DFT results

compound & space group & case & theory & result \\
\hline
hexagonal sodium yttrium oxide (NaYO2) & P6_3/mmc, #194 & uniaxial [11-20] strain of +1% & DFT-PBEsol & lowest optical phonon at the zone centre (negative if imaginary) 34.13 cm⁻¹; mean electronic relative permittivity 3.627; long-wavelength refractive index (mean over directions) 1.905 \\
tetragonal B2NP & P-4m2, #115 & biaxially strained by +3% in the (110) plane & DFT (r2SCAN) & lowest optical phonon at the zone centre (negative if imaginary) 253.5 cm⁻¹ \\
tetragonal Zn-Nb-Pt compound ZnNbPt2 & P4/mmm, #123 & in the MgNbPt2 lattice & DFT (r2SCAN) & lowest optical phonon at the zone centre (negative if imaginary) 79.50 cm⁻¹ \\
cubic Mg-Y-Au-Ga compound MgYAuGa & F-43m, #216 & uniaxial [110] strain of -1% & DFT (r2SCAN) & lowest optical phonon at the zone centre (negative if imaginary) 81.49 cm⁻¹ \\
monoclinic Ba2CN2BrI & Cm, #8 & at 6 gigapascals & DFT (r2SCAN) & lowest optical phonon at the zone centre (negative if imaginary) 63.56 cm⁻¹; mean electronic relative permittivity 3.703; long-wavelength refractive index (mean over directions) 1.924 \\
GeSiC & P3m1 & at 12 GPa & DFT (r2SCAN) & lowest optical phonon at the zone centre (negative if imaginary) 83.70 cm⁻¹ \\
monoclinic HgSn2ZnTe4 (mercury tin zinc telluride) & C2/m, #12 & - & DFT-PBEsol & lowest optical phonon at the zone centre (negative if imaginary) 45.82 cm⁻¹ \\
tetragonal In2GaSb3 (indium gallium antimonide) & I-4m2, #119 & - & DFT (r2SCAN) & lowest optical phonon at the zone centre (negative if imaginary) 41.07 cm⁻¹; mean lattice thermal conductivity at 300 K 11.84 W/(m K); lattice thermal conductivity across the c axis at 300 K 12.77 W/(m K); lattice thermal conductivity along the c axis at 300 K 9.979 W/(m K); mean lattice thermal conductivity at 300 K with a single isotope of each element 11.94 W/(m K) \\
monoclinic InGaAl2Sb2As2 & Cm, #8 & uniaxial [010] strain of +2.4% & DFT-PBEsol & lowest optical phonon at the zone centre (negative if imaginary) 37.13 cm⁻¹ \\
Pd3CuSn2 & P4/mmm & - & HSE12s & lowest optical phonon at the zone centre (negative if imaginary) 47.53 cm⁻¹ \\
tetragonal V-Al compound V2Al & I4/mmm, #139 & - & hybrid DFT (HSE06) & lowest optical phonon at the zone centre (negative if imaginary) 284.2 cm⁻¹ \\
monoclinic Ga2Al3O8 (gallium aluminum oxide) & C2/m, #12 & biaxially strained by +2% in the (010) plane & SevenNet-0 (machine-learned potential) & lowest optical phonon at the zone centre (negative if imaginary) 143.0 cm⁻¹ \\
cubic potassium hexafluorotantalate(V) (KTaF6) & Fm-3m, #225 & - & DFT (r2SCAN) & lowest optical phonon at the zone centre (negative if imaginary) 15.73 cm⁻¹; mean electronic relative permittivity 1.684; long-wavelength refractive index (mean over directions) 1.298; birefringence (extraordinary less ordinary index) 0.000 \\
tetragonal Au-Ag-Zn-Cd compound Au4Ag2ZnCd & I4/mmm, #139 & uniaxial [110] strain of +3% & DFT-PBEsol & lowest optical phonon at the zone centre (negative if imaginary) 55.13 cm⁻¹ \\
trigonal Hg2Be4S3Se3 & P3m1, #156 & - & hybrid DFT (HSE06) & lowest optical phonon at the zone centre (negative if imaginary) 26.91 cm⁻¹ \\
cubic WSi (tungsten silicide) & P2_13, #198 & in the CrSi lattice & hybrid DFT (HSE06) & lowest optical phonon at the zone centre (negative if imaginary) 129.3 cm⁻¹ \\